Formula  Symmetry  System  Functional  Remark  Result
Fe3PtNi4  I4/mmm  -  GGA-PBEsol  -  density of states within about 0.4 eV of the Fermi level 0.846 states/eV per atom; spin polarisation near the Fermi level -54.17 %; largest spin moment on one atom 2.827 μB
KCr3O8  P-1  neutral O interstitial, 36-atom cell  GGA-PBEsol  doubtful: it relaxed to a cell whose proportions differ from the given one's by over 8%  net spin moment of the cell 9 μB; largest spin moment on one atom 2.110 μB
BrI₃Mg₂  Pm, monoclinic  2D sheet, 1-layer slab  HSE06+D3  -  electron affinity 2.37 eV
BrN₃Pb  Pnma, orthorhombic  (010) surface plane, 8.4 Å thick  HSE  -  calculated band gap 3.94 eV
CdGeNa₂O₄  I4̄, tetragonal  (100) surface plane, 5.1 Å thick  MACE-MPA-0 (machine-learned potential)  -  surface energy 0.73 J/m²
Y3Ir2In4  P-6  neutral Ir-on-Y antisite, 27-atom cell  r²SCAN  -  density of states within about 0.4 eV of the Fermi level 0.495 states/eV per atom
Co₄Ga₃Zn  R3̄m, rhombohedral  (101̄0) surface plane, 3.5 Å thick  HSE  doubtful  work function 4.32 eV
MgTiCu4  P4/mmm  -  PBEsol+DMFT  -  largest lasting moment of a d shell in the paramagnet 0.411 μB; largest instantaneous moment of a d shell 1.695 μB
MgFeCr4O8  Imm2  -  HSE  -  largest spin moment on one atom 3.406 μB
F₃In₂  C2/m, monoclinic  -  r²SCAN  -  lattice constant a 15.19 Å; lattice constant b 4.284 Å; lattice constant c 5.997 Å; density 5.291 g/cm³; mean distance to the nearest neighbour 2.226 Å; β of the conventional cell 112.8 °
Pb3SnO6  R-3  (11-20) surface, 8.9 Å film  LDA  doubtful: the cells may differ in a second way, such as a distortion that only some of them made, so their differences needn't come from the stated change  electron affinity 4.86 eV
Ag4CuIn  P3m1  -  optB88-vdW  -  density of states within about 0.4 eV of the Fermi level 0.280 states/eV per atom
Cl₄CsCu₂Tl  I222, orthorhombic  (010) surface plane, 4.0 Å thick  HISS  -  ionization energy 7.20 eV
AuY₃Zn₂  P4/mmm, tetragonal  neutral Au vacancy, calculated in a cell of 24 atoms  r²SCAN  -  density of states within about 0.4 eV of the Fermi level 0.734 states/eV per atom
NaHCN₂  Pbcm, orthorhombic  neutral antisite N on the C sublattice, pure-element reservoirs, 40-atom supercell  r²SCAN  -  formation energy 2.52 eV
CrCu₈  I4/mmm, tetragonal  (100) surface plane, 7.6 Å thick  HISS  doubtful: it includes the strain energy of another functional's geometry  surface energy 1.57 J/m²